In3Ga2AlSb6 [Pm, #6] by MS2 (remark: doubtful: it includes the strain energy of another functional's geometry) -> energy of mixing from In5AlSb6 and Ga5AlSb6 in the Pm structure 8.368 meV/atom